First-principles data

* beta-Si3N4 (P63/m), C on N's site next to C on Si's site, charge +2, spin 1/2, on the N site with 3 Si at a mean 1.73 Å, about Cs symmetry, nucleus: N with 1 C at 1.36 Å and 2 Si at 1.80 to 1.86 Å, 2.4 Å from the atom with the most spin, mean of 2 alike: r²SCAN on HSE06 geometries (remark: in a test radical the isotropic part was over 25% off the all-electron value) a<sub>iso</sub>(¹⁴N) 11.8 MHz, ¹⁴N dipolar HFCC A<sub>dip</sub> (A∥ = A<sub>iso</sub> + 2A_dip) 1.31 MHz